Q: What does r2SCAN give for As substituting for Si at the metastable form of the coincidence interface of Si-terminated NiSi2(111) with N-terminated TiN(111) (most energetically favourable site, 1 impurity atom per 0.88 nm², cell matching 7:12, misorientation 10.9°, strain on TiN -2.8%/-2.8%) (remark: an idealized interface, with no sites tried inside the TiN; the clean interface may be only metastable)?
A: The shortest As-Ni distance from the solute is 2.29 Å, the shortest As-Si distance from the solute is 2.62 Å, the Bader charge of the arsenic solute is -0.16 e and the As solute Voronoi volume is 16.1 Å3.